Simulation summary

TlInS2 (R-3m) by HSE06 → complexity factor of the holes in HSE06 4.2, hole mass in HSE06, in the lightest direction 0.14 mₑ, hole mass in HSE06, in the heaviest direction 1.91 mₑ, least vertical distance from the holes' band to the next, near its edge, in HSE06 1.03 eV, assured complexity factor of the holes in HSE06 4.2, assured density-of-states mass of the holes in HSE06 0.94 mₑ
chalcopyrite CdSnP2 (I-42d) by HSE06 → complexity factor of the holes in HSE06 1.0, hole mass in HSE06, in the lightest direction 0.34 mₑ, hole mass in HSE06, in the heaviest direction 0.51 mₑ, least vertical distance from the holes' band to the next, near its edge, in HSE06 0.06 eV, assured complexity factor of the holes in HSE06 1.0, assured density-of-states mass of the holes in HSE06 0.43 mₑ